Calculated properties

Formula & Symmetry & Case & Method & Remark & Result \\
\hline
bare β-Si3N4(0001) & - & C atom (in C3H9Si; bonded to 3 H and Si, and to Si of the surface) of the adsorbed product of the step SiMe3(NMe2) → SiMe3* + NMe2*, coverage 0.67 per nm² & PBEsol ΔSCF on r2SCAN+rVV10 geometries & not checked against measurements; the surface is metastable, as it has a lower form; the product may have lower forms & ΔBE(C 1s) vs. C bonded to 3 H and 1 Si in Me3SiNMe2(g) 0.67 eV \\
acetic acid adsorbed on θ-TaN(0001), with a full layer of NH in the places of the next N & - & coverage 1.12 per nm², intact & r2SCAN+rVV10 & an idealized termination & sum of the net atomic Bader charges over the adsorbate -0.04 e; work function change upon adsorption -0.07 eV \\
non-crystalline Si$_{4}$O$_{5}$N$_{2}$ & - & one CO2 molecule & r2SCAN on r2SCAN+rVV10 geometries & not checked against measurements; a learned potential made the glass; for the intact gas, which may also react with the glass & dissolution energy at the most favourable site (referenced to the free gas, negative for binding, 5-cell median) -0.08 eV \\
bixbyite In$_{2}$O$_{3}$ & Ia-3 & indium vacancy, on the In site with 6 O neighbours at a mean 2.19 Å, net spin 2 μB at charge +1 and 1 μB at charge 0 & DD-r2SCAN & the same atoms are lower as another defect; the host also self-traps holes; from an extrapolated curve; such barriers missed their lab check, and real ones can be far lower & classical thermal barrier for hole capture from the 1D configuration-coordinate model, starting charge state 0 0.05 eV \\
Ta$_{5}$Ni$_{4}$P$_{4}$ & I4/m & r2SCAN structure & r2SCAN + SOC + Boltzmann transport with a constant mean free path & not checked against measurements & transverse orbital magnetoresistance ratio averaged over three axes for field times mean free path of 100 T nm 1.8 %; transverse orbital magnetoresistance ratio averaged over three axes for field times mean free path of 1000 T nm 56 %; orbital Δρ/ρ (B ∥ I, three-axis average, Bℓ = 100 T nm) 0.83 %; orbital Δρ/ρ (B ∥ I, three-axis average, Bℓ = 1000 T nm) 20 % \\
reaction Sc(Cp)* + H* → Sc* + CpH* on Al/Sc-terminated Al3Sc(111) & - & - & RPBE//rev-vdW-DF2 & this method puts whole depositions too far uphill & reaction energy relative to isolated adsorbed species, without coadsorbate interactions 2.41 eV \\
Si(100)-(2×1) with the dangling bond of each dimer atom saturated by H & - & band of the rock of CH3 bonded to C (mixed with the C-C stretch of CH3 bonded to C; N-C stretch of CH3 bonded to N; the 3rd highest in wavenumber of 4 such; one mode per cell) at the reacting site after the step Si-H* + Hf(NEtMe)4 → Si-Hf(NEtMe)3* + HNEtMe, 1.2 nm² cell & rev-vdW-DF2 & the product may have lower forms & ω$_{harm}$ 983 cm⁻¹ \\
AlCl3 adsorbed on bare rutile GeO2(110) & - & coverage 0.93 per nm², intact & r2SCAN+rVV10 & not checked against measurements; depends on the slab's thickness; counts from the monomer, though the vapour can be largely dimers & electronic adsorption energy ΔE$_{ads}$, exothermic negative -2.70 eV \\
gaseous Fe(OH)(Me-amd) & - & name: (N,N'-dimethylacetamidinato)(hydroxo)iron & ωB97M-V//ωB97X-D3(BJ) & - & proportion of Fe 3d character in the vertically ionised molecular orbital 94 %; proportion of Fe 4s character in the vertically ionised molecular orbital 6 %; √⟨r²⟩ of the orbital emptied upon vertical ionization 0.9 angstrom \\
reaction Ir(MeCp)(chd)* → Ir(cyclo[CH2CHCHCHCHCH])(MeCp)* + H* on Ir(111) precovered with 3.7 NH per nm² & - & 1.61 nm² cell, chd: 1,3-cyclohexadiene & RPBE//rev-vdW-DF2 & the barrier may be too high, as the path starts above the reactants' lowest state; the layer rearranges into a higher form than its reference, and a lower one may exist; the search may have missed a lower arrangement of the layer; the reactant is unbound in this method, so this means little & activation energy from the adsorbed reactant 1.68 eV \\
am-SiO$_{2}$ with a surface OH concentration of 4.1 per nm² & - & Si atom (in Cl2Si; bonded to 2 Cl, and to 2 O of the surface) of the adsorbed product of the step O-H* + O-SiCl3* → (O)2SiCl2* + HCl (earlier: SiCl4 binds at O-H and loses Cl as HCl), coverage 0.69 per nm² & HSE06 ΔSCF on r2SCAN+rVV10 geometries & not checked against measurements; one small patch, and a learned potential made the glass; the surface is metastable, as it has a lower form; the product may have lower forms & Si 2p3/2 core-level shift with respect to Si bound to 4 Cl atoms in gaseous SiCl$_{4}$ -0.69 eV \\
chd adsorbed on Si-terminated TiSi(210) (axes b < c < a) & - & chd: 1,3-cyclohexadiene & rev-vdW-DF2 & - & zero-point energy change on adsorption (ΔZPE) 0.01 eV; Bader net charge Q$_{ads}$ -1.02 e; adsorption-induced work function change at a coverage of one adsorbate per 0.97 nm² -0.61 eV; harmonic ν$_{max}$ of the adsorbate 3082 cm⁻¹ \\
CH$_{3}$C(CH$_{2}$)NCCH* → CH$_{3}$C(CH)NCCH* + H* on Co/Si-terminated CoSi(100) & - & - & r2SCAN+rVV10//rev-vdW-DF2 & not checked against measurements; the slab's lower magnetic state isn't used & reaction energy relative to isolated adsorbed species, without coadsorbate interactions 0.12 eV \\
SrTiO$_{3}$ perovskite containing 1 strontium vacancy and 1 oxygen vacancy per 8 formula units & - & lowest arrangement found, stress-free, space group Cm & DFT (PBEsol) & not checked against measurements & softest optical mode frequency at Γ (38 atoms per cell, LO-TO splitting not included) 36 cm⁻¹; Gamma-point frequency of the top optical branch (38-atom cell, nonanalytic term omitted) 899 cm⁻¹ \\
GaN(0001) surface with hydrogen adatoms & - & reaction GaCH3(g) + H* → GaH(CH3)* (insertion in a surface bond) at a surface Ga atom, H on three top atoms in four, 1.05 nm² cell & HSE06-D3(BJ)//r2SCAN+rVV10 & not checked against measurements & adsorption energy prior to reaction, negative for binding -2.51 eV \\
the first transition state in the aqueous cleavage of the Si-N bond of Si(NHSiH3)2F-NHSiH3 (a cluster model of silicon nitride) by HF & - & 3 further explicit waters, etchant at 1 mol/L, associative path; at this point: Si-F forms and 2 H transfers & B3LYP-D4/C-PCM & - & length of the Si–N bond to the leaving group 1.710 angstrom; imaginary frequency magnitude 52 cm⁻¹; r(Si–F, forming) 2.493 angstrom; entering group–reaction centre–leaving group angle 78 ° \\
hydroxylated monoclinic HfO2(-111), with 2.3 terminal OH and 2.3 bridging OH per nm² & - & band of the symmetric C-H stretch of CH3 bonded to Si (the higher in wavenumber of 2 such; one mode per cell) at the reacting site after the step O-H* + SiMe2(NMe2)2 → O-SiMe2(NMe2)* + HNMe2, 1.3 nm² cell & r2SCAN+rVV10 & such values missed their lab check in r2SCAN+rVV10; the product may have lower forms & ω$_{harm}$ 3011 cm⁻¹; anharmonicity-corrected wavenumber (Morse model) 2884 cm⁻¹; ν̃_harm with H replaced by ²H 2164 cm⁻¹ \\
α-Al$_{2}$O$_{3}$ & - & aluminum interstitial, charge +2, spin 1/2, about C3 symmetry, nucleus: O with 4 Al at 1.77 to 2.11 Å, 1.77 Å from the atom with the most spin, mean of 3 alike & r2SCAN on HSE06 geometries & this charge is never the stable one; in a test radical the isotropic part was over 25% off the all-electron value & isotropic ¹⁷O HFCC -16.1 MHz; anisotropic part b of the ¹⁷O hyperfine interaction (A∥ = a$_{iso}$ + 2b) -2.29 MHz \\
an O vacancy with added H near the interface of amorphous Al2O3 on amorphous InGaZnO4 & - & 1.4 Å into the amorphous Al2O3 from interface 2 & HISS & one site in one model; a nearby site is lower; a lower state of another sort isn't counted; a lower structure may be missing; the passivant doesn't stay bonded at the defect; includes a wider rearrangement of the stack; its depth differs with its charge; not checked against measurements & DFT reaction energy of passivation against H$_{2}$ molecules, E$_{F}$ at mid-gap in amorphous InGaZnO$_{4}$ (negative values exothermic) -1.58 eV \\
amorphous In-Ga-Zn-O (In:Ga:Zn = 2:2:1) & - & O atom (of those within 4 Å) whose 1s level changes most at interstitial H (charge -1) & LAK on r2SCAN geometries & such values missed their lab check; a learned potential made the glass; some sites aren't minima in HSE06; some sites include a lasting rearrangement of the glass; most sites probably have a lower form & mean absolute nuclear quadrupole coupling constant C_Q of oxygen-17 across the 3 sites bonded to 3 indium and 1 gallium neighbours 1.85 MHz; size of the quadrupole coupling C_Q of ¹⁷O (mean over the 3 sites where it's bonded to 4 In) 2.40 MHz; mean absolute nuclear quadrupole coupling constant C_Q of oxygen-17 across the 3 sites bonded to 1 indium and 2 gallium neighbours 4.69 MHz; size of the quadrupole coupling C_Q of ¹⁷O (mean over the 4 sites where it's bonded to 1 In, 1 Ga and 1 Zn) 4.27 MHz \\
InF$_{3}$ surface with (01-12) orientation & - & reaction In(CH3)* + 2 F* → In vacancy + InF2(CH3)(g) at a top In atom (originally bonded to 6 F), 1.17 nm² cell & rev-vdW-DF2//r2SCAN+rVV10 & not checked against measurements & energy cost of releasing the etch product from the surface into the gas phase 3.27 eV \\
wet-etch reaction in which aqueous HF$_{2}$⁻ breaks the Si-Si bond of silicon modeled as a Si(OH)$_{3}$-SiH$_{3}$ cluster & - & no further explicit waters, etchant at 1 mol/L, associative path & LC-ωPBE-D3(BJ)/SMD//B3LYP-D4 & this method missed its lab check; the change with temperature is unreliable; B3LYP-D4 and ωB97M-V disagree, so the saddle may be misplaced; with so few waters the separated reactants lie too high, so the etchant seems too reactive & per-bond log10 TST rate (rate in s⁻¹) for 1 M etchant at T = 80 °C 2.7 \\
amorphous In-Ga-Zn-O (In:Ga:Zn = 3:1:2) & - & In atom (bonded to 6 O at 2.14 to 2.39 Å), defect-free, quenched sample 6 & r2SCAN meta-GGA & such values missed their lab check, which had only other elements; a learned potential made the glass & ¹¹⁵In quadrupolar coupling constant C_Q 177 MHz; EFG asymmetry parameter η 0.81 \\
3C-SiC & - & lanthanum at the silicon position, neutral, 1 unpaired electron, 1e20 defects/cm³ & HSE06 (partly with r2SCAN force constants) + T-matrix and Boltzmann transport & the same calculation in r2SCAN missed its lab check; leaves out scattering by the defect's spin or reorientation; may not be converged in the phonon mesh; from a small supercell, whose images affect the defect strongly & phonon thermal conductivity at 300 K with the defect's mass mismatch but unchanged force constants 201 W/(m·K); phonon thermal conductivity at 300 K with defect-induced force-constant changes but no mass difference 201 W/(m·K) \\